DFT results

formula & symmetry & case & theory & remark & result \\
\hline
gas-phase dissociation GaCl(NMe3)⁻ → GaCl⁻ + NMe3 & - & - & ωB97M-V//ωB97X-D3(BJ) & not checked against measurements; more diffuse functions might bind the anion more; the ion is at best metastable; a dipole-bound anion wouldn't show in this basis & D(0 K) 0.27 eV \\
isolated neutral Rh–Sb diatomic system & - & lowest electronic state found, head-on collision, by centre-of-mass energy & scalar-relativistic MP2 & not checked against measurements & r$_{min}$(E = 30 eV) 1.465 Å; r$_{min}$(E = 100 eV) 1.216 Å \\
t-phase ZrO$_{2}$ (P42/nmc) with 12.5% Ga (cation-site basis) and 3.12% compensating O vacancies (O-site basis) & - & clamped to the polar phase's (111) plane at -2% biaxial strain, in its own lowest orientation, one quasi-random Zr28Ga4O62 cell & r2SCAN+rVV10 & the tetragonal cell is distorted, and is tetragonal only on average & average Bader charge of Ga 1.97 e; average Bader charge of Zr 2.69 e; average Bader charge of O -1.34 e \\
an O vacancy in amorphous In-Ga-Zn oxide (In:Ga:Zn = 5:1:6) & - & 162-atom sample no. 5 & HISS & a learned potential made the glass; not checked against measurements & depth of the thermodynamic transition level ε(+2/0) below the CBM, using the most stable site for each charge -0.10 eV \\
a Si dangling bond (backed by three N) with P in place of the Si near the interface of SiO2 on Si3N4 & - & 6.8 Å into the amorphous Si3N4 from interface 1 & r2SCAN & one site in one model; not checked against measurements & passivation reaction energy (negative if exothermic) exchanging atoms with black P and Si (Fermi level at mid-gap of amorphous Si3N4) 1.86 eV \\
lattice diffusion of Zn in fcc Cu & - & - & r2SCAN & this method missed its lab check & energy of substitutional Zn relative to the lowest-energy Zn configuration there 0.00 eV; energy of the Zn_Cu–v_Cu pair above the most favourable Zn configuration there 1.09 eV \\
amorphous indium-gallium oxide (1:2 In:Ga) & - & O atom (bonded to 3 Ga; 2.46 Å from the defect) at an O vacancy (charge 0; the missing O was bonded to 2 In and 2 Ga; nearest metals Ga at 1.8 Å, In at 1.8 Å, Ga at 2.2 Å, In at 2.8 Å and Ga at 3.5 Å) & HSE06 on r2SCAN geometries & such values missed their lab check; a learned potential made the glass; includes a lasting rearrangement of the glass & ¹⁷O quadrupolar coupling constant C_Q 3.50 MHz \\
InGaZnO$_{4}$ (amorphous, quench rate = 270 K/ps) & - & In atom (bonded to 5 O; 3.66 Å from the defect) at an O vacancy (charge 0; the missing O was bonded to 1 In and 2 Ga; nearest metals Ga at 1.4 Å, Ga at 1.5 Å, In at 2.3 Å, In at 3.3 Å and In at 3.7 Å) & HSE06 on r2SCAN geometries & such values missed their lab check, which had only other elements; a learned potential made the glass; includes a lasting rearrangement of the glass & nuclear quadrupole interaction constant C_Q(¹¹⁵In) 245 MHz \\
alpha-quartz SiO2 & P3221 & B on Si's site next to Mg on Si's site, charge 0, spin 1/2, about C1 symmetry, nucleus: O with 1 O at 1.33 Å and 1 Mg at 2.12 Å, part of the defect and with the most spin & HSE06 & - & p contribution to the site's PAW-sphere spin magnetisation 0.540 electrons \\
amorphous In-Ga-Zn oxide (In:Ga:Zn = 2:1:2) & - & Ga atom (bonded to 5 O; 3.69 Å from the defect) at interstitial H (charge -1; as H on metal; nearest metals Zn at 1.5 Å, Zn at 1.9 Å, Zn at 2.3 Å, In at 2.7 Å and Zn at 3.3 Å) & r2SCAN & such values missed their lab check; a learned potential made the glass; usually not the lowest form at this charge; includes a lasting rearrangement of the glass & NQCC C_Q for Ga-71 -11.6 MHz; EFG asymmetry parameter η 0.63 \\
beta-silicon nitride & - & $\mathrm{P_{N}}$, charge -1, spin 1/2, on the N site with 3 Si at a mean 1.74 Å, about C1 symmetry, nucleus: Si with 4 N at 1.73 to 1.75 Å, 3.16 Å from the atom with the most spin & HSE06 & this charge is never the stable one & atomic spin population (Voronoi partitioning) 0.021 electrons; l = 0 projected spin population in the atom's PAW sphere 0.009 electrons; p contribution to the site's PAW-sphere spin magnetisation 0.010 electrons; N$_{d}$↑ − N$_{d}$↓ in the atom's PAW sphere 0.001 electrons \\
(001) face of silicon (2×1 structure, rest of the surface covered with H) & - & band of the scissor of GeH2 bonded to two Si (one mode per cell) at the reacting site before the step Cl* + H* → HCl(g) (with one atom from each of two neighbouring top atoms that aren't dimerised (SiH-Cl and GeH-H); each site atom also has an outer H), 2.4 nm² cell & PBEsol & not checked against measurements; rough, from few k-points & in-plane infrared intensity I$_{x}$ + I$_{y}$ per cell 2.8 km/mol \\